When monoclinic Al2GaCa2(010) (C2/m) (4.5 Å thick) is calculated with HSE06 hybrid DFT, the density of states within about 0.2 eV of the Fermi energy is 0.416 states/eV per atom. When Mg3Y3PtSi2 (P-62m) is calculated with r²SCAN+SOC, the density of states within about 0.2 eV of the Fermi energy is 0.336 states/eV per atom. When tetragonal W6Ta (I4/mmm) is calculated with HSE03, the density of states within about 0.2 eV of the Fermi energy is 0.309 states/eV per atom. We ran r2SCAN meta-GGA on rhombohedral GaAg2Ca(10-10) (R-3m) (7.8 Å thick) and found that its density of states within about 0.2 eV of the Fermi energy is 0.544 states/eV per atom. We ran r2SCAN meta-GGA on tetragonal RuNb5(110) (P4/mmm) (4.5 Å thick) and found that its density of states within about 0.2 eV of the Fermi energy is 1.158 states/eV per atom. We ran HISS on monoclinic In3Ag2Au5(001) (C2/c) (10.3 Å thick) and found that its density of states within about 0.2 eV of the Fermi energy is 0.261 states/eV per atom. When monoclinic SnCuPt4(100) (C2/m) (6.6 Å thick) is calculated with BEEF-vdW, the density of states within about 0.2 eV of the Fermi energy is 0.705 states/eV per atom. When the (110) surface of NbVMo2 (Fm-3m) (6.6 Å film) is calculated with HISS+SOC, the density of states within about 0.2 eV of the Fermi energy is 0.791 states/eV per atom.